Calculated properties

We ran ωB97X-D3(BJ) on gaseous GeBr3I⁺ (doublet, cation of: tribromoiodogermane) and found that its largest Br–Ge–I bond angle is 113 °.